Measurements on Ra (Im-3m) find a = 5.148 Å (cI2, 298 K) and a density of 5.5 g/cm³ (298 K, from structural data). When Ra in Im$\bar{3}$m, cubic is calculated with DFT (r2SCAN), the length of lattice vector a is 5.262 Å, the ρ$_{calc}$ is 5.153 g cm⁻³, the average distance from each atom to its closest neighbor is 4.557 Å and the minimum distance between any two atoms is 4.557 Å.
We ran DFT-PBEsol on an indium dopant on a magnesium site (site 2 of 3) in MgZnO$_{2}$ (magnesium zinc oxide) in Cm, monoclinic (1/6 substitution) and found that its length of lattice vector a is 17.00 Å, its b lattice parameter is 3.303 Å, its c is 5.257 Å, its ⟨d$_{NN}$⟩ (dopant site, 4-fold coordination) is 2.111 Å and its ΔV/V (per-atom volumes) is 3.669 %.
When a chlorine dopant on a sulfur site in W$_{2}$SSe$_{3}$ in P3m1, trigonal (1/4 substitution) is calculated with r2SCAN+D3(BJ), the length of lattice vector a is 3.270 Å, the c is 12.91 Å, the ⟨d$_{NN}$⟩ (dopant site, 3-fold coordination) is 2.529 Å and the ΔV/V (per-atom volumes) is 0.395 %.
We ran DFT-PBEsol on Si substituting for Al in InAlS3 in R-3 (1 in 6) and found that its length of lattice vector a is 6.258 Å, its c is 17.19 Å, its ⟨d$_{NN}$⟩ (dopant site, 6-fold coordination) is 2.368 Å and its ΔV/V (per-atom volumes) is 0.138 %.